First-principles data

According to r²SCAN, an In atom (bonded to 6 O; to 5 O without the defect; 2.61 Å from the defect) at interstitial H (charge -1; as a hydroxyl; nearest metals In at 2.5 Å, In at 2.6 Å, In at 2.6 Å, In at 2.7 Å and In at 3.0 Å) in amorphous oxide of In and Zn in the atomic ratio 5:1 (remark: such values missed their lab check, which had only other elements; a learned potential made the glass; it may ionize in a larger cell; metals trap two of the electrons, and in HSE06 such forms are almost never as stable as charge +1; includes a lasting rearrangement of the glass) has a QCC C_Q for In-115 of 233 MHz and an EFG tensor asymmetry of 0.17.
At the HSE06 on r2SCAN geometries level, an In atom (bonded to 5 O; 3.73 Å from the defect) at an O vacancy holding two H (charge +2; as one H on metal and a hydroxyl; the missing O was bonded to 3 Ga; nearest metals Ga at 1.6 Å, Ga at 2.1 Å, Ga at 2.7 Å, Ga at 2.9 Å and In at 3.4 Å) in InGaZnO4 (amorphous, quench rate = 3 K/ps) (remark: such values missed their lab check, which had only other elements; a learned potential made the glass; includes a lasting rearrangement of the glass) shows a QCC C_Q for In-115 of -233 MHz.
At the HSE06 on r2SCAN geometries level, an In atom (bonded to 6 O; 3.46 Å from the defect) at interstitial H (charge -1; as a hydroxyl; nearest metals In at 2.6 Å, In at 2.6 Å, In at 3.2 Å, Ga at 3.2 Å and In at 3.3 Å) in amorphous oxide of In and Ga in the atomic ratio 3:1 (remark: such values missed their lab check, which had only other elements; a learned potential made the glass; it may ionize in a larger cell; metals trap two of the electrons, and in HSE06 such forms are almost never as stable as charge +1) shows a QCC C_Q for In-115 of -204 MHz.
At the r²SCAN level, an In atom (bonded to 6 O; 3.73 Å from the defect) at interstitial H (charge -1; as H on metal; nearest metals Zn at 1.6 Å, Zn at 1.7 Å, Ga at 3.1 Å, In at 3.3 Å and In at 3.3 Å) in amorphous In-Ga-Zn oxide (In:Ga:Zn = 3:1:2) (remark: such values missed their lab check, which had only other elements; a learned potential made the glass; usually not the lowest form at this charge; the sign means little, as η is near 1) shows a QCC C_Q for In-115 of -154 MHz and an EFG tensor asymmetry of 0.98.
At the HSE06 on r2SCAN geometries level, an In atom (bonded to 6 O; 2.57 Å from the defect) at interstitial H (charge +1; as a hydroxyl; nearest metals Zn at 2.3 Å, Zn at 2.5 Å, Zn at 2.5 Å, In at 2.6 Å and Ga at 2.7 Å) in a-InGaZnO (In:Ga:Zn = 1:1:4) (remark: such values missed their lab check, which had only other elements; a learned potential made the glass) shows a QCC C_Q for In-115 of -203 MHz.
According to HSE06 on r2SCAN geometries, an In atom (bonded to 6 O at 2.10 to 2.31 Å) in a-InGaZnO (In:Ga:Zn = 4:2:3) (defect-free quenched configuration #1) (remark: such values missed their lab check, which had only other elements; a learned potential made the glass) has a QCC C_Q for In-115 of 147 MHz.
According to r²SCAN, an In atom (bonded to 5 O; 3.01 Å from the defect) at interstitial H (charge -1; as a hydroxyl; nearest metals Zn at 2.3 Å, Zn at 2.4 Å, In at 2.7 Å, Zn at 2.7 Å and Zn at 2.8 Å) in amorphous oxide of In and Zn in the atomic ratio 1:3 (remark: such values missed their lab check, which had only other elements; a learned potential made the glass; it may ionize in a larger cell; metals trap two of the electrons, and in HSE06 such forms are almost never as stable as charge +1) has a QCC C_Q for In-115 of -97 MHz and an EFG tensor asymmetry of 0.84.
At the HSE06 on r2SCAN geometries level, an In atom (bonded to 5 O; 3.42 Å from the defect) at an O vacancy holding one H (charge +1; as H on metal; the missing O was bonded to 3 In and 1 Zn; nearest metals In at 2.0 Å, In at 2.4 Å, In at 2.5 Å, Zn at 2.9 Å and In at 3.4 Å) in a-InGaZnO (In:Ga:Zn = 5:1:3) (remark: such values missed their lab check, which had only other elements; a learned potential made the glass; the structure isn't a minimum in HSE06) shows a QCC C_Q for In-115 of 241 MHz.